First-principles data

HSE06 ΔSCF on r2SCAN+rVV10 geometries predicts that a C atom (bonded to H and 2 C; one of 5 alike) of intact adsorbed aniline on hydroxylated monoclinic HfO$_{2}$(001) surface (7.6 bridging OH/nm²) (coverage 0.95 per nm²) (remark: its lab check passed, but had no case like this) has a core-level C 1s binding energy (from the vacuum level of the adsorbate-free surface, calibrated to one measured line) of 289.95 eV.
r2SCAN ΔSCF on r2SCAN+rVV10 geometries predicts that a C atom (bonded to H, O and 2 C) of intact adsorbed InMe2(OiPr) on silanol-terminated SiO$_{2}$ (α-cristobalite, (101) face) with 4.9 single ≡Si–OH sites per nm² (coverage 0.61 per nm²) (remark: its lab check passed, but had no case like this; at best metastable, as a reacted form is lower) has a core-level C 1s binding energy (from the vacuum level of the adsorbate-free surface, calibrated to one measured line) of 291.81 eV.